Computed values

We ran vdW-DF-cx on W substituting for Mo in MoF3 in R-3c (1 in 8) and found that its net spin magnetization integrated over the cell is 0.000 μ_B and its largest on-site spin moment is 2.315 μ_B. When the (100) face of MgSiO3 in C2/m (6.2-Å-thick slab) is calculated with vdW-DF (remark: doubtful: it includes the strain energy of another functional's geometry), the specific surface energy is 0.40 J m⁻². We ran PBEsol on SrHfRu4Si4 in C2/m and found that its B0 is 165 GPa. When the (001) face of Ta2NbGe6 in C222 (20.2-Å-thick slab) is calculated with PBEsol, the work function is 4.42 eV. We ran RPBE on the (11-20) face of ordered Ge0.25Si0.75 in R3m (3.9 Å layer with hydrogen surface passivation) and found that its valence band maximum below the vacuum level is 5.01 eV. When a sheet of Zr2Sn2SSe7 in Cm (1 layer) is calculated with r2SCAN+rVV10, the average DOS within approximately ±0.2 eV of the Fermi level is 0.128 states/eV per atom. When ordered MoS1.5Se0.5 in P21/m is calculated with LDA, the calculated Eg^dir is 1.360 eV. When γ-Si3N4 in Fd-3m is calculated with PET-MAD-S 1.6 (machine-learned potential), the maximum phonon frequency at Γ (simulation cell) is 963.7 cm⁻¹.